Crystal & Symmetry & Functional & Bulk modulus K [GPa] \\
\hline
Rb3K2LiP2 & R-3m & r²SCAN & 17 \\